Simulation summary

optB88-vdW on rev-vdW-DF2 geometries predicts that an ordered monolayer of the carboxylic acid C11H5F17O2 (R-COOH → RCOO* + ½ H2, R = 1H,1H,2H,2H-perfluorodecyl) on Rh(111) (clean surface) (remark: this kind of calculation missed its lab check) has a molecular areal density of lowest energy per molecule (candidates 2.3, 2.68 and 3.22) of 2.68 molecules/nm².

r2SCAN predicts that an extra Pt atom in amorphous TiSi (relaxed from the largest voids, mean over sites) (remark: this method missed its lab check; a learned potential made the glass; single hops understate the barrier to diffusion) has a minimum single-hop barrier of 1.44 eV and an E_sol at the TS of the minimum-barrier hop (vs. bulk Pt) of 0.09 eV.

r2SCAN with HSE06 band edges predicts that B on O's site in rutile GeO2 in P42/mnm (remark: an unsure finite-size correction; the host's gap may be too narrow; the carriers probably lie mostly on the host's atoms) has a transition level ε(5+/3+) measured from the VBM of 1.65 eV and a transition level ε(5+/3+) measured down from the CBM of 2.10 eV.

PBEsol gives Sc-doped antipolar orthorhombic Pbca HfO2 with 6.25% Sc on the cation sites and 1.56% charge-compensating O vacancies on the O sites (ε_xx = ε_yy = +2% referred to the polar phase's (001) plane, this phase's own lowest-energy orientation, one SQS realization, Hf30Sc2O63) (remark: not checked against measurements) a minimum pseudocubic lattice parameter of 4.920 angstrom, an intermediate pseudocubic lattice parameter of 5.118 angstrom and a longest pseudocubic lattice parameter of 5.326 angstrom.